| Formula | Symmetry | Case | Functional | Electron effective mass [m₀] |
|---|---|---|---|---|
| triclinic C8H12S4 | No. 2 | at 1 GPa | DFT (LDA) | 2.04 |